{"formula": "bare GaP(110)", "case": "etch step SOCl2(g) → Cl (on 1 Ga) + SOCl (on 1 P) (SOCl2 breaking its S-Cl bond), 1.25 nm² cell", "xc": "r2SCAN+rVV10", "chlorine-sulfur distance in the transition-state geometry, for the bond that breaks [Å]": 2.40, "lower bound on the imaginary frequency of the transition state [cm^-1]": 66}